## monoclinic CoGeO3
r²SCAN+rVV10 results
ρ: 5.49 g/cc
E_compound − E_competing phases: 51 meV atom⁻¹
E_coh: 5.10 eV atom⁻¹

## Ba2NiCoO6 (P-3m1, trigonal)
r2SCAN results
cell volume per atom: 13.2 Å^3/atom